{"formula": "KBa2BiO5", "sg": "Immm", "xc": "DFT (PBEsol)", "polycrystalline shear modulus in the Voigt-Reuss-Hill approximation [GPa]": 25.82, "VRH-averaged elastic modulus E [GPa]": 69.51, "ν_VRH": 0.346, "isotropic aggregate VP [km/s]": 4.278, "isotropic aggregate VS [km/s]": 2.075}
{"formula": "RbInBr6", "sg": "P1", "xc": "DFT (PBEsol)", "polycrystalline shear modulus in the Voigt-Reuss-Hill approximation [GPa]": 2.61, "VRH-averaged elastic modulus E [GPa]": 6.77, "ν_VRH": 0.296, "isotropic aggregate VP [km/s]": 1.579, "isotropic aggregate VS [km/s]": 0.850}
{"formula": "In4PAs3", "sg": "#6", "xc": "PET-OMAD-S (machine-learned potential)", "polycrystalline shear modulus in the Voigt-Reuss-Hill approximation [GPa]": 25.59, "VRH-averaged elastic modulus E [GPa]": 66.53, "ν_VRH": 0.300, "empirically estimated Vickers hardness [GPa]": 3.863, "isotropic aggregate VP [km/s]": 4.076, "isotropic aggregate VS [km/s]": 2.178}
{"formula": "AuNi2", "sg": "#139", "xc": "EAM (force field)", "polycrystalline shear modulus in the Voigt-Reuss-Hill approximation [GPa]": 26.70, "VRH-averaged elastic modulus E [GPa]": 75.04, "maximum zone-centre phonon frequency ω_max of the modelled cell [cm^-1]": 239.1, "ν_VRH": 0.405, "isotropic aggregate VP [km/s]": 3.541, "isotropic aggregate VS [km/s]": 1.414}